* CH$_{2}$CCHCHCHCCH* → CHCCHCHCHCCH* + H* on Rh(100): optB88-vdW//rev-vdW-DF2 (remark: not checked against measurements) energy change of the surface reaction, each species adsorbed on its own -0.38 eV